ZnSc2O4 [Fd-3m], electrons by HSE06+SOC => S (300 K, doping 1e+18 cm⁻³) -393 μV K⁻¹, S (300 K, doping 1e+19 cm⁻³) -204 μV K⁻¹, S (300 K, doping 1e+20 cm⁻³) -64 μV K⁻¹